Computed values

rev-vdW-DF2 run on 4H-SiC(0001), with one OH on each top Si atom, ordered monolayer of the aminosilane C11H19NSi (O-H* + R-SiMe2(NMe2) → O-SiMe2R* + HNMe2, R = benzyl), 2.04 molecules per nm², 1 per cell (remark: on the hexagonally stacked one of this polytype's two terraces) finished: avg. no. of bonds to substrate = 1 per molecule, Si(molecule)–O(surface) bond length = 1.68 Å
r²SCAN+rVV10 run on a single Cr adatom on bare TiC(100) (remark: this method missed its lab check on barriers) finished: adatom migration barrier for hopping in the most favourable direction = 0.188 eV
PBEsol ΔSCF on r²SCAN+rVV10 geometries run on germanium (100) surface in the 2×1 reconstruction with one hydrogen atom bonded to each dimer atom, C atom (in CH3; bonded to 3 H, and to Ge of the surface) of reacted GaMe3 (split into C2H6Ga (on Ge) and CH3 (on Ge)), coverage 0.78 per nm² (remark: its lab check passed, but had no case like this; other products may be lower) finished: C 1s BE (vs. E_vac of the adsorbate-free surface, one-point calibration to experiment) = 289.00 eV
DD-r²SCAN run on monoclinic HfO2 (space group P21/c), W on Hf's site next to interstitial H, net spin 1 μB at charge 0 and 2 μB at charge -1 (remark: the host also self-traps holes; such values missed their lab check) finished: luminescence band width at 0 K for capture of a hole by the defect with charge -1 = 0.53 eV
rev-vdW-DF2 run on SiH(CH3)3 adsorbed on the Mo(110) surface precovered with 5.3 × 10^14 I atoms/cm², 1.12 nm² cell finished: q_Bader(ads) = -0.03 e, work function shift upon adsorption = 0.14 eV, wavenumber of the stiffest harmonic adsorbate mode = 3013 cm⁻¹
rev-vdW-DF2 run on SiH2I2* → SiHI2* + H* on Co/Si-terminated CoSi(100) with 3.4 preadsorbed CO per nm², 1.17 nm² cell (remark: not checked against measurements; an adsorbed state may be short-lived) finished: ΔrE for separately adsorbed species = 0.00 eV
r²SCAN on HSE06 geometries run on monoclinic ZrO2 (space group P2_1/c), Pt at the Zr position (PtZr), charge +2, spin 1, about C1 symmetry, nucleus: Zr with 7 O at 2.05 to 2.28 Å, 3.72 Å from the atom with the most spin (remark: hardly checked against measurements for such a metal; a lower, rearranged state exists; the isotropic part is numerically unsure by about 3 MHz; the isotropic part lacks core polarization; in a test radical the isotropic part was over 25% off the all-electron value) finished: isotropic component of the ⁹¹Zr hyperfine tensor = -6.11 MHz
r²SCAN+rVV10//rev-vdW-DF2 run on reaction Rh(EtCp)(cod)* → Rh(EtCp)* + cod* on Rh(211) precovered with 7.9 O per nm², 1.78 nm² cell, cod: 1,5-cyclooctadiene (remark: the same calculation in rev-vdW-DF2 missed its lab check on clean surfaces' barriers; the layer rearranges into a higher form than its reference, and a lower one may exist; the clean surface was searched harder than the layer; DFT didn't follow the whole path; the slab's lower magnetic state isn't used; it binds differently on the clean surface; the clean surface's value is doubtful) finished: transition-state energy relative to that on the clean surface, both referenced to the gas phase = 3.00 eV
rev-vdW-DF2 run on α-cristobalite SiO2(101) surface with 4.9 single silanol groups per nm², band of the bend of OH bonded to Si (mixed with the Si-O stretch of OH bonded to Si; bend of OH bonded to Hf and Si; the higher in wavenumber of 2 such; one mode per cell) at the reacting site after the step Hf-O-H* + AlMe3 → Hf-O-AlMe2* + CH4 (earlier: HfCl4 binds at O-H and loses Cl as HCl, then H2O replaces the grafted group's Cl with OH, releasing HCl (three times)), 1.6 nm² cell (remark: not checked against measurements; the product may have lower forms) finished: out-of-plane IR intensity per cell = 31 km/mol
harmonic transition-state theory on rev-vdW-DF2 run on the reaction Hf(NH2)(HF)F* → Hf(NH2)F* + HF* on Hf/N-terminated HfN(100) (remark: this method missed its lab check on barriers; freeing the products takes more than this barrier; a reactant or product has no intact minimum) finished: log10(kf/s⁻¹) at 200 °C = 10.2, log10(kf/s⁻¹) at 300 °C = 10.6, log10(kf/s⁻¹) at 400 °C = 11.0
B3LYP-D4/C-PCM with no outer waters run on dication [Cr(C3H3O4)(H2O)4]²⁺ in water, octahedral, quartet, ligand bound by 2 carboxyl O, protonated at carboxyl O; ligand, in any protonation state: malonate finished: shortest chromium–carboxyl oxygen bond length = 1.903 Å, longest Cr–O(carboxyl) bond length = 1.970 Å, shortest Cr–Ow bond distance = 2.007 Å, greatest chromium–oxygen bond length to an aqua ligand = 2.026 Å
r²SCAN on HSE06 geometries run on corundum (Al2O3), defect pair of Ga at the Al position and the H interstitial (Ga_Al–H_i), charge 0, spin 1/2, about C3 symmetry, nucleus: O with 3 Al at 1.85 to 1.95 Å, 1 Ga at 1.93 Å and 1 H at 2.07 Å, 2.07 Å from the atom with the most spin, mean of 3 alike (remark: this charge is never the stable one) finished: e²qQ/h for ¹⁷O = 2.53 MHz, net unpaired spin inside the atomic Voronoi polyhedron = 0.062 electrons
rev-vdW-DF2 run on InGaZnO4 (amorphous, surface OH: 6.9 nm⁻²), band of the Ga-O stretch of O bonded to two Ga and In (mixed with the In-O stretch of O bonded to two Ga and In; one mode per cell) at the reacting site after the step O-GaMe2* + H2O → O-GaMe(OH)* + CH4 (earlier: GaMe3 binds at O-H and loses Me as CH4), 1.2 nm² cell (remark: such values missed their lab check in r2SCAN+rVV10; one small patch, and a learned potential made the glass; the product may have lower forms) finished: harmonic frequency = 628 cm⁻¹
optB88-vdW//rev-vdW-DF2 run on reaction Cu(Me-amd)* → Cu* + Me-amd* on Al/Cu-terminated η2-CuAl(001) (axes b < c < a), Me-amd: N,N'-dimethylacetamidinate (remark: this method puts whole depositions too far uphill) finished: ΔrE for separately adsorbed species = -0.41 eV
r²SCAN+rVV10//rev-vdW-DF2 run on Ir(cod) adsorbed on Ir(100), cod: 1,5-cyclooctadiene (remark: the same calculation in rev-vdW-DF2 missed its lab check) finished: reaction energy of formation from solid iridium, gaseous CH4 and gaseous H2 = 6.38 eV
harmonic transition-state theory on rev-vdW-DF2 run on reaction Ru(EtCp)(dmpd)* → Ru(CH3C(CH2)CHC(CH2)CH2)(EtCp)* + H* on Ru(10-15) precovered with 1.2 (EtCp) per nm², 1.69 nm² cell, dmpd: 2,4-dimethylpentadienyl (remark: this method missed its lab check on clean surfaces' barriers; may be too fast, as any rise to the separated fragments isn't counted) finished: log10(kf/s⁻¹) at 200 °C = 7.0, log10(kf/s⁻¹) at 300 °C = 8.0, log10(kf/s⁻¹) at 400 °C = 8.7, log10 of the probability of reaction per impinging gas molecule at 300 °C, provided the layer does not block it = 0.0
DFT-r2SCAN run on amorphous-phase Ga2O3, O atom (neighbours Ga at 1.85 Å (which has 5 O), Ga at 1.92 Å (4 O), Ga at 1.96 Å (4 O); 2.35 Å from the defect) at an O vacancy holding one H (charge -1; as H on metal; the missing O was bonded to 3 Ga; nearest metals Ga at 1.5 Å, Ga at 1.7 Å, Ga at 2.0 Å, Ga at 3.1 Å and Ga at 3.3 Å) (remark: not checked against measurements; a learned potential made the glass; metals trap two of the electrons; without the cell's charged background, about 0.2 eV higher per unit of positive charge; with the core hole its sign may differ) finished: O 1s binding energy shift without final-state effects, relative to the O average in the defect-free film = -0.33 eV, initial-state chemical shift of the O 1s XPS binding energy from the same atom's defect-free value = -0.40 eV
DFT-r2SCAN run on chlorine at the coincidence-lattice interface between Ru(0001) and the N-terminated (000-1) face of wurtzite-structure AlN, one solute atom per 0.76 nm², matched at 4:3 surface cells, rotated by 30°, AlN strained by 0.5% and 0.5% (remark: this method missed its lab check; an idealized interface, with no sites tried inside the AlN; includes a transfer of charge that parted faces wouldn't have) finished: Δ(2γ_int) per solute atom in the Rice-Wang model, solute on the AlN fracture surface (negative = embrittling) = -2.85 eV, ΔW_sep/A, solute on the AlN fracture surface = -0.60 J m-2
DFT-r2SCAN run on cubic Y2O3, defect pair of F at the O position and Si at the Y position (FO–SiY), charge +2, C1 symmetry, local vibrational mode: the 4th highest of 4 finished: highest single-atom kinetic energy fraction of the mode among 3 O neighbors at 1.69 Å from the defect Si atom = 0.36, kinetic energy distribution (KED) fraction for the 2nd most contributing of 3 O atoms located 1.69 Å from the defect Si = 0.30, mode kinetic energy fraction on O at 1.68 Å from the defect's Si = 0.13, fractional contribution of the defect's silicon atom to the kinetic energy of the mode = 0.11, fraction of the mode's kinetic energy on an O atom 1.69 Å from the defect's Si (3rd largest fraction among 3 such atoms) = 0.06
PBE0-D3(BJ)/SMD//B3LYP-D4 run on aqueous cleavage of the Ge-Ge bond of GeH3-GeH3 (a cluster model of germanium) by OH⁻ with N(CH3)4⁺, 3 further explicit waters, etchant at 1 mol/L, its parts already together, direct path with no adduct (remark: this method missed its lab check; a structure keeps a stray imaginary mode; ωB97M-V's barriers for Ge and SiGe are far above those from measured etch rates) finished: maximum Gibbs energy rise from the reactants or any minimum to a later transition state at 25 °C = 96.1 kJ/mol, per-bond log10 TST rate (rate in s⁻¹) for 1 M preassociated etchant at T = 25 °C = -4.0
DFT-r2SCAN run on O-site vacancy in 1:2 Sn:Zn amorphous oxide (cation atomic ratio), mean over sites, Fermi level at the conduction band minimum, against ½O2 (remark: a learned potential made the glass; not checked against measurements) finished: formation energy in charge state +2 = 2.98 eV
PBEsol ΔSCF on r²SCAN+rVV10 geometries run on hydroxylated wurtzite ZnO(0001), with 5.6 bridging OH per nm², N atom (in C8H24N4Ta; bonded to 2 C and Ta, and to Zn of the surface) of the adsorbed product of the step O-H* + Ta(NMe2)5 → O-Ta(NMe2)4* + HNMe2, coverage 0.92 per nm² (remark: its lab check passed, but had no case like this; the slab has an unscreened polarization field; the slab's own field lowers the top's lines by roughly 0.2 eV against the substrate's; the product may have lower forms) finished: N 1s BE (vs. E_vac of the adsorbate-free surface, one-point calibration to experiment) = 401.17 eV
DFT-r2SCAN run on palladium interstitial in amorphous Ru37Ta37N26, relaxed from the largest voids, mean over sites (remark: this method missed its lab check; a learned potential made the glass; single hops understate the barrier to diffusion) finished: minimum migration energy for one hop = 1.68 eV, solution energy at the saddle point of the lowest-barrier hop, relative to bulk Pd = 2.54 eV
optB88-vdW//rev-vdW-DF2 run on dissociation of adsorbed SiHI2 into adsorbed SiI2 and H on the O-covered, Si-terminated Mo3Si(110) surface (5.9 O nm⁻²), 1.35 nm² cell (remark: the same calculation in rev-vdW-DF2 missed its lab check on clean surfaces' barriers; the layer rearranges into a higher form than its reference, and a lower one may exist; an adsorbed state may be short-lived) finished: Ea of the reverse step, with the products adsorbed apart as the reference = 0.48 eV
DFT-PBEsol run on θ-TaN (space group P-6m2), migration of the P_N–V_N pair, path: the lowest for long-range travel within one plane (remark: a rival form or path lies close; a doubtful electronic state; not checked against measurements) finished: activation energy for migration under hydrostatic strain, volume change -1.5% = 4.567 eV, activation energy for migration under hydrostatic strain, volume change +1.5% = 4.494 eV, activation energy for migration under -2% biaxial strain in the (001) plane = 4.663 eV, activation energy for migration under +2% biaxial strain in the (001) plane = 4.330 eV, activation energy for migration in the most favorable orientation, uniaxially stressed along [100] to -1% strain = 4.477 eV, activation energy for migration in the most favorable orientation, uniaxially stressed along [100] to +1% strain = 4.474 eV
optB86b-vdW on r²SCAN geometries run on hexagonal V2AlC (space group P6_3/mmc), vacancy-mediated Zr diffusion, on Al's site, paired with a vacancy of Al (remark: not checked against measurements) finished: binding energy of the solute–vacancy pair (positive values mean binding) = 0.02 eV
rev-vdW-DF2 run on gaseous Ni(C7H14NS2)2 (C7H14NS2 has SMILES CCCCN(CC)C(=S)[S-]), from the crystal with space group P21/c, 2 formula units per primitive cell finished: smallest harmonic vibrational wavenumber ν̃_min = 11 cm⁻¹
transition-state theory on r²SCAN+rVV10 run on vitreous HfAl2O5, one N2 molecule (remark: not checked against measurements; a learned potential made the glass; for the intact gas, which may also react with the glass; uncertain by an order of magnitude or more; a real film may be far more permeable; in some cells the gas is partly an ion, which semilocal DFT favours, or one of the path's saddles is unconfirmed, so the barrier may be too low, or a lower path may be missing, or the gas reacts beyond the saddle) finished: log10 permeability in mol/(m s Pa) at 25 °C (dilute-gas limit, median of 5 cells) = -95.4, log10 permeability in mol/(m s Pa) at 200 °C (dilute-gas limit, median of 5 cells) = -66.1, log10 permeability in mol/(m s Pa) at 400 °C (dilute-gas limit, median of 5 cells) = -51.2
r²SCAN+rVV10 run on polar Pca2₁ Hf0.5Zr0.5O2 containing Ag on 6.25% of cation sites together with compensating O-site vacancies on 4.69% of O sites, stress-free, one quasi-random Hf15Zr15Ag2O61 cell, uniform polarization reversal with oxygen crossing the cation planes, through Pbcm finished: cell volume per cation at the saddle point = 33.28 Å³, theoretical E_gap (at the transition state) = 2.71 eV
r²SCAN+rVV10 run on initially bare diamond(100), with symmetric dimers (2×1), after adsorbing 15.8 HF per nm², removal of one surface atom as CF4(g), 1.01 nm² cell (remark: not checked against measurements; an upper bound; r2SCAN+rVV10's magnetism here may be an artefact) finished: removal energy at the easiest site found, with any ligands taken from the surface = 5.12 eV
rev-vdW-DF2 run on substitutional Nb on a top-layer N site of the TiN(100) surface, Nb relaxes off the site (remark: this method missed its lab check on pure metals) finished: substitutional formation energy of Nb on the N site relative to bulk Nb and NH3(g) − 3/2 H2 = 5.35 eV, ΔE_seg (this site minus the equivalent site at 4.3 Å depth) = -5.46 eV
LAK on r²SCAN geometries run on amorphous Ga-Zn oxide (Ga:Zn = 5:1), Ga atom (bonded to 5 O at 1.89 to 1.97 Å), defect-free, quenched sample 3 (remark: such values missed their lab check; a learned potential made the glass) finished: gallium-71 quadrupolar coupling C_Q = 17.7 MHz